When Ti3GaN2 (space group P63/mmc) is calculated with BLYP, the DOS near E_F (about ±0.4 eV) is 0.505 states/eV per atom.